Calculations on the cobalt interstitial (Co_{i}) in baddeleyite-type hafnia (total spin moment of 2 μB in the +1 charge state and 1 μB in the 0 charge state, with a metastable structure in the +1 charge state) with r2SCAN (remark: such values missed their lab check) yield an E(q = +1, Req of q = 0) − E(q = +1, Req of q = +1) of 1.10 eV, a mean number of phonons emitted (Huang–Rhys factor) on relaxing in charge state +1 from the charge 0 geometry of 47, an effective phonon energy at charge +1, +1/0 configuration coordinate of 19 meV, an E(q = 0, Req of q = +1) − E(q = 0, Req of q = 0) of 1.26 eV, a mean number of phonons emitted (Huang–Rhys factor) on relaxing in charge state 0 from the charge +1 geometry of 43 and an effective phonon energy at charge 0, +1/0 configuration coordinate of 25 meV.

Calculations on titanium at a substitutional site (Ti_{Si}) in diamond cubic silicon (#227) (charge -1, spin 1/2, about D2d symmetry, nucleus: Ti with 4 Si at 2.50 Å, part of the defect and with the most spin) with HSE06 (remark: not checked against measurements; sensitive to the k-mesh) yield a ⁴⁷Ti QCC of 25.2 MHz and a nuclear quadrupole coupling asymmetry η of 0.00.

Calculations on the O-site N dopant in amorphous InGaZnO (In/Ga/Zn = 3/1/1) (Fermi level at the conduction band edge, reference states ½N2 and ½O2, oxygen site with original nearest neighbors Zn (1.92 Å) and In (2.06, 2.08 Å)) with DD-PBE0 (remark: a learned potential made the glass; not checked against measurements, and a related check on crystals missed; one site in one model) yield an energy required to form the defect in charge state +1 of 5.62 eV and an energy required to form the defect in charge state -1 of 3.64 eV.

With scalar-relativistic r2SCAN, we obtain for a pair of neutral N and Bi atoms in vacuum (lowest-energy state found, separate α and β spatial orbitals) a ⟨S²⟩ at 0.2 Å of 2.01, a ⟨S²⟩ at 0.25 Å of 2.02, a ⟨S²⟩ at 0.3 Å of 2.01, a ⟨S²⟩ at 0.35 Å of 2.01, a ⟨S²⟩ at 0.4 Å of 2.01 and a ⟨S²⟩ at 0.45 Å of 2.01.

With ωB97M-V//ωB97X-D3(BJ), we obtain for dissociative attachment of an electron to the isolated 1:1 tetrahydrofuran adduct of SiH2 to give the SiH2⁻ anion and free THF (thf: tetrahydrofuran) (remark: not checked against measurements) a thermodynamic energy threshold E_thr at 0 K of -0.04 eV.

With RPBE//r2SCAN+rVV10, we obtain for initially bare Si0.5Ge0.5(100), with buckled dimers (p(2×2)), after adsorbing 4.9 HCl per nm² (in-plane supercell area: 1.23 nm2) (remark: a rebuilt layer, which a real surface needn't reach; one random arrangement of the alloy; r2SCAN+rVV10 missed its lab check on level shifts) a vacuum potential energy step change from the unmodified surface, relative to the deep-slab potential of 0.39 eV.

Calculations on an O atom (neighbours Zn at 2.00 Å (which has 4 O), Zn at 2.02 Å (5 O), In at 2.11 Å (6 O), In at 2.19 Å (6 O)) in amorphous In-Zn-O with In:Zn = 2:1 (undefected host, quenched structure no. 1) with r2SCAN (remark: not checked against measurements; a learned potential made the glass) yield an O 1s binding energy shift in the initial-state approximation, relative to the O mean in the pristine film of -0.17 eV.

With scalar-relativistic LDA, we obtain for a pair of neutral Se and Re atoms in vacuum (lowest-lying state found, measured from the free-atom dissociation limit) (remark: not checked against measurements; lacks spin-orbit coupling, which matters here) a two-body interaction energy at 1.6 Å separation of 7.000 eV, a two-body interaction energy at 1.8 Å separation of -1.132 eV, a two-body interaction energy at 2 Å separation of -4.042 eV and a two-body interaction energy at 2.2 Å separation of -4.550 eV.

Calculations on Rh(acac)(cod) adsorbed on Rh(111) precovered with 10.2 H per nm² (1.57 nm² cell, acac: acetylacetonate, cod: 1,5-cyclooctadiene) with rev-vdW-DF2 yield a net atoms-in-molecules (AIM) charge of the adsorbate of -0.28 e, an adsorbate-induced work function change of -1.24 eV and a highest harmonic wavenumber of the adsorbate of 3037 cm⁻¹.

Calculations on the reaction Mo(N(CH3)2)4* → Mo(CH3NCH2)(N(CH3)2)3* + H* on Mo(110) precovered with 9.1 NH per nm² (1.75 nm² cell) with harmonic transition-state theory on r2SCAN+rVV10//rev-vdW-DF2 (remark: the same calculation in rev-vdW-DF2 missed its lab check on clean surfaces' barriers; the layer rearranges into a higher form than its reference, and a lower one may exist; may be too fast, as any rise to the separated fragments isn't counted) yield a log10 kf(200 °C) in s⁻¹ of 7.8, a log10 kf(300 °C) in s⁻¹ of 8.6, a log10 kf(400 °C) in s⁻¹ of 9.2 and a log10(reaction probability per collision from the gas) at 300 °C, site blocking by the layer ignored of -0.1.

Calculations on Ge on N's site in wurtzite GaN (P63mc) (charge -1, atom: Ge with 4 Ga at 2.21 to 2.22 Å, part of the defect) with PBEsol ΔSCF on r2SCAN geometries (remark: such values missed their lab check) yield a Ge 2p XPS chemical shift vs. Ge on the Ga site (q = +1) of -4.35 eV.

With r2SCAN, we obtain for N on O's site next to interstitial Na in α-quartz SiO2 (P3221) (charge 0, atom: Si with 1 N at 1.63 Å and 3 O at 1.65 Å, 1.6 Å from the defect) a QTAIM atomic charge of Si in the ground state of 3.21 e and a change in Si Bader charge relative to the perfect crystal of -0.05 e.

With r2SCAN+rVV10//rev-vdW-DF2, we obtain for the conversion of adsorbed NH3 and adsorbed chlorine into adsorbed NH2 and adsorbed HCl on Al/Rh-terminated RhAl(110) (remark: the same calculation in rev-vdW-DF2 missed its lab check; only an estimate, as no saddle converged) a reaction barrier referenced to the separately adsorbed reactants of 1.63 eV.

With DD-RSH-CAM, we obtain for the cobalt interstitial (Co_{i}) in boron carbide (#8) (remark: a lower state may be missing; less sure for a partly filled d or f shell; this method missed its lab check) an E(+1/+2) - E_VBM of 1.38 eV, an E_CBM - E(+1/+2) of 2.64 eV, an E(0/+1) - E_VBM of 2.47 eV, a donor ionization energy (0/+1) of 1.54 eV, an acceptor ionization energy (-1/0) of 3.53 eV and an E_CBM - E(-1/0) of 0.49 eV.

Calculations on a Zn atom (bonded to 4 O; 3.97 Å from the defect) (the higher in coupling of 2 such) at an O vacancy holding one H (charge -1; as H on metal; the missing O was bonded to 2 Ga and 1 Zn; nearest metals Ga at 1.6 Å, Ga at 1.7 Å, Zn at 2.1 Å, Zn at 2.6 Å and Zn at 3.5 Å) in amorphous Ga-Zn-O with Ga:Zn = 1:2 with r2SCAN (remark: such values missed their lab check; a learned potential made the glass; metals trap two of the electrons, and in HSE06 such forms are almost never as stable as charge +1) yield a nuclear quadrupole coupling constant C_Q of ⁶⁷Zn of 30.3 MHz and an asymmetry parameter of the nuclear quadrupole interaction of 0.48.

With PBE0-D3(BJ)//ωB97X-D3(BJ), we obtain for the homogeneous gas-phase protolytic reaction between Pt(CH2CHCH2)2 and HCOOH producing Pt(CH2CHCH2)(HCOO) and CH3CHCH2 (remark: the same calculation in ωB97M-V missed its lab check on transition metals' reaction enthalpies) a 298 K reaction enthalpy of 4.5 kJ/mol.

Calculations on an O atom (of a hydroxyl; neighbours Ga at 1.94 Å (which has 5 O), In at 2.09 Å (5 O); H at 0.987 Å; 0.99 Å from the defect) at interstitial H (charge +1; as a hydroxyl; nearest metals Ga at 2.4 Å, Ga at 2.6 Å, In at 2.6 Å, Ga at 2.8 Å and Ga at 2.9 Å) in amorphous InGaZnO_x (In/Ga/Zn molar ratio 1/4/1) with r2SCAN (remark: such values missed their lab check; a learned potential made the glass; includes a lasting rearrangement of the glass) yield a ¹⁷O quadrupole coupling constant (C_Q) of 6.66 MHz and an asymmetry parameter of the nuclear quadrupole interaction of 0.29.

Calculations on CH3CH2CH2CH3 adspecies on the Si termination of Mo3Si(110) with rev-vdW-DF2 (remark: this method missed its lab check on binding energies) yield an adsorption free energy in the harmonic approximation at 200 °C and 10 Pa of 0.73 eV, an adsorption free energy in the harmonic approximation at 300 °C and 10 Pa of 0.96 eV and an adsorption free energy in the harmonic approximation at 400 °C and 10 Pa of 1.18 eV.

With a collision-limit estimate on CCSD(T)//PBE0-D3(BJ), we obtain for the gas-phase reaction Zr(NH2)4 → Zr(NH2)3 + NH2 (remark: not checked against measurements) a log10 k∞ (s⁻¹), upper bound, 200 °C of -27.6, a log10 k∞ (s⁻¹), upper bound, 300 °C of -19.8 and a log10 k∞ (s⁻¹), upper bound, 400 °C of -14.2.

With DD-PBE0, we obtain for self-trapped holes (a peroxide at charge +2) in amorphous In-Ga oxide (In:Ga = 1:1) (on atoms within a few Å of an O site at the top of the valence band, originally bonded to Ga at 1.87 Å, In at 2.04 Å, In at 2.23 Å) (remark: a learned potential made the glass; not checked against measurements, and a related check on crystals missed; one site in one model) an E_CBM - E(0/+2) of 1.56 eV and an E(0/+2) - E_VBM of 1.97 eV.

With ωB97M-V//ωB97X-D3(BJ), we obtain for gaseous NFBr⁻ (in loosely held pieces, anion of: bromofluoronitrogen) a spin degeneracy of the electronic ground state of 3.

Calculations on the first transition state in the aqueous cleavage of the Si-N bond of Si(NH2)2F-NHSiH3 (a cluster model of silicon nitride) by HF2⁻ (3 further explicit waters, etchant at 1 mol/L, associative path; at this point: Si-F forms) with B3LYP-D4/C-PCM yield a Si-N bond distance (bond to the leaving group) of 1.687 Å, an abs(ν_imag) of 83 cm⁻¹, a forming Si–F bond distance of 2.679 Å and a ∠(incoming group···central atom–leaving group) of 81 degrees.

Calculations on silver segregated at the Cu(111)∥Ru(0001) coincidence interface (energetically preferred site, coverage of one solute per 0.72 nm², surface cells matched 13:12, misorientation 16.1°, Ru in-plane strains -2.7% and -2.7%) with r2SCAN (remark: an idealized interface, with no sites tried inside the Ru) yield a shortest Ag-Cu distance from the solute of 2.56 Å, a Bader partial charge of the Ag impurity atom of -0.17 e and a Voronoi polyhedral volume of the Ag solute atom of 12.4 Å³.

Calculations on Sc-doped wurtzite AlN with Sc on 8.33% of cation sites (film orientation (0001), -2% biaxial strain, single quasi-random Al44Sc4N48 supercell, lowest unconstrained path located for switching 48 formula units) with HSE06 on r2SCAN+rVV10 geometries (remark: not checked against measurements) yield a ferroelectric switching barrier of 83.1 meV per formula unit.